spinel Sc2ZnS4
functional: AMSET (on r²SCAN's bands)
μe in the photodiode: 130.1 cm2/V·s
photodiode hole mobility μh: 31.6 cm2/V·s

Bi4O7 [P-1, triclinic]
functional: AMSET (on r²SCAN's bands)
μe in the photodiode: 9.5 cm2/V·s
photodiode hole mobility μh: 2.1 cm2/V·s

Rb3BiO4 [R3c]
functional: AMSET (on r²SCAN's bands)
μe in the photodiode: 7.3 cm2/V·s
photodiode hole mobility μh: 0.0 cm2/V·s

Ag2SrSe2 [P-3m1, trigonal]
functional: AMSET (on r²SCAN's bands)
μe in the photodiode: 187.8 cm2/V·s
photodiode hole mobility μh: 18.7 cm2/V·s